Simulation summary

Calculations on an F atom (in C4F6; bonded to C; F-C 1.30 Å) of reacted hexafluorobutadiene (rearranged) on pristine (101) facet of anatase TiO<sub>2</sub> (surface coverage 0.86 nm⁻²) with r²SCAN ΔSCF on r²SCAN+rVV10 geometries (remark: not checked against measurements; other products may be lower) yield a core-level F 1s binding-energy shift (relative to F bonded to C in gaseous C4F6, F-C 1.35 Å) of 0.67 eV, an initial-state part of the F 1s shift (relative to F bonded to C in gaseous C4F6, F-C 1.35 Å) of 1.59 eV and a final-state (screening) part of the F 1s shift (relative to F bonded to C in gaseous C4F6, F-C 1.35 Å) of -0.92 eV.

Calculations on Mo(CH3C(CH2)(CH3)N)((CH3)3CN) adsorbed on Mo/Si-terminated tetragonal MoSi2(110) with optB88-vdW//rev-vdW-DF2 (remark: the same calculation in rev-vdW-DF2 missed its lab check) yield a formation energy (against Mo(s), CH4(g), NH3(g) and H2(g)) of 4.26 eV.

With optB88-vdW//rev-vdW-DF2, we obtain for TiCpCl3 adsorbed on Al-terminated Al3Ti(110) precovered with 8.6 Cl per nm² (surface cell area 1.4 nm²) (remark: the same calculation in rev-vdW-DF2 missed its lab check on clean surfaces; the surface itself rearranges; an adsorbed state may be short-lived; may include a further rebuilding of the surface; the layer is metastable; it binds differently on the clean surface) a change in adsorption energy from the clean surface (positive if weaker) of 0.31 eV.

Calculations on a dangling bond of N3≡Si• type near the Si<sub>3</sub>N<sub>4</sub> interface with both polar faces of Al<sub>0.25</sub>Ga<sub>0.75</sub>N (5.1 Å into the amorphous Si3N4 from interface 2, the N face, (000-1), of Al0.25Ga0.75N against Si3N4, total charge 0, reaction: among the atoms of Si-H + NH3, a step that breaks Si-H, Si-H and N-H and forms Si-H, Si-H and H-N) with RPBE (remark: one path at one site in one model; not checked against measurements) yield a reaction energy (final less initial state) of 0.00 eV.

Calculations on (Al + Mo)-doped rutile TiO<sub>2</sub> (8-f.u. cell, Ti sites substituted with 2 Al and 1 Mo) (most stable ordering identified (C2), optimized at zero stress, undistorted rutile axes labeled so that a ≤ b) with GGA-PBEsol (remark: the same calculation in PBEsol on the r2SCAN+rVV10 structure missed its lab check; functionals give different space groups) yield an optical permittivity along a of 6.27, an optical permittivity along b of 6.27 and an optical permittivity along c of 7.12.

Calculations on the ligand transfer F* + BCl3 → Cl* + BFCl2, which hands Cl to a top Al atom (originally bonded to 2 O and 2 F; already with 1 Cl in place of as many F) on α-Al<sub>2</sub>O<sub>3</sub>(0001) slab with a fluorinated surface holding 10.2 F per nm² (1.37 nm² surface cell) with transition-state theory on ωB97M-V//r²SCAN+rVV10 (remark: r2SCAN+rVV10 missed its lab check on barriers; a lower path may exist; the saddle may be that of another motion; the starting surface has a lower form) yield a log10 of the rate of crossing the barrier in s⁻¹ (from the gas at 1 Torr, per free site, 150 °C) of -23.6, a log10 of the rate of crossing the barrier in s⁻¹ (from the gas at 1 Torr, per free site, 250 °C) of -19.0, a log10 of the rate of crossing the barrier in s⁻¹ (from the gas at 1 Torr, per free site, 350 °C) of -15.8, a log10 of the rate constant of crossing the barrier in s⁻¹ (from the adsorbed state, 150 °C) of -17.0, a log10 of the rate constant of crossing the barrier in s⁻¹ (from the adsorbed state, 250 °C) of -11.4 and a log10 of the rate constant of crossing the barrier in s⁻¹ (from the adsorbed state, 350 °C) of -7.6.

Calculations on one added water molecule (whole or as two hydroxyls) in amorphous In-Zn oxide (In:Zn = 2:1) (at a site beside a void where it rests at charge 0 as two hydroxyls, with O bonded to In at 2.26 Å, In at 2.27 Å, In at 2.31 Å, and O bonded to Zn at 1.99 Å, In at 2.18 Å, Zn at 2.25 Å) with DD-PBE0 (remark: a learned potential made the glass; not checked against measurements, and a related check on crystals missed; one site in one model) yield an energy as two hydroxyls less that as the whole molecule of -0.92 eV.

Calculations on a silicon vacancy (V_Si) in the vicinity of the Si(001)-Al<sub>2</sub>O<sub>3</sub> interface (1.8 Å into the Si from interface 2, the lower (001) face of Si against Al2O3, at a site bonded to 4 Si) with HSE (remark: one site in one model; shallow levels aren't counted; a nearby site is lower; a lower state of another sort isn't counted; the defect moves or rebonds away from this site; includes a wider rearrangement of the stack; the carrier is trapped on other atoms nearby) yield a stable charge with the Fermi level at the VBM of Si of 0.00 e and a stable charge with the Fermi level at the CBM of Si of -1 e.

With r²SCAN, we obtain for an O atom (bonded to 3 Ga; 2.52 Å from the defect) at interstitial H (charge -1; as H on metal; nearest metals Ga at 1.7 Å, Ga at 1.8 Å, Ga at 2.8 Å, Ga at 3.0 Å and Ga at 3.6 Å) in amorphous GaZnO_x (Ga/Zn = 5/1) (remark: not checked against measurements; a learned potential made the glass; usually not the lowest form at this charge; includes a lasting rearrangement of the glass; without the cell's charged background, about 0.2 eV higher per unit of positive charge; with the core hole its sign may differ) an initial-state O 1s binding-energy shift (relative to its element's mean in the defect-free film) of 0.25 eV and an initial-state O 1s binding-energy shift (relative to the same atom without the defect) of 0.14 eV.

With B3LYP-D4/C-PCM, we obtain for the first transition state in the aqueous cleavage of the Si-Si bond of Si(SiH3)2F-SiH3 (a cluster model of silicon) by HF with H3O⁺ (3 further explicit waters, etchant at 1 mol/L, its parts already together, associative path; at this point: Si-F forms and 2 H transfers) a Si-Si distance (bond to the leaving group) of 2.345 Å, a magnitude of the imaginary frequency of 145 cm-1, a Si-F distance (forming bond) of 2.210 Å and an angle between the forming bond and the bond to the leaving group of 81 degrees.

With r²SCAN+rVV10, we obtain for MoCl<sub>5</sub> adsorbed on amine-functionalized monoclinic HfO<sub>2</sub>(001) with bridging NH<sub>2</sub> and bridging OH at 3.8 and 3.8 per nm², respectively (molecularly adsorbed at 0.95 per nm²) (remark: not checked against measurements; partly dissociated, with a bond stretched by over 18%; the surface is metastable, as it has a lower form) an adsorption energy (negative if bound) of -1.97 eV.

With r²SCAN, we obtain for (Zn, Ti) co-doped layered hexagonal GaN with 8.33% Zn and 8.33% Ti on the cation sites, layers held flat (epitaxial constraint: wurtzite-phase (0001), biaxial strain -2%, single quasirandom configuration, Ga<sub>40</sub>Zn<sub>4</sub>Ti<sub>4</sub>N<sub>48</sub>) (remark: not checked against measurements) a lattice constant a of 3.139 Å and a lattice constant c of 5.222 Å.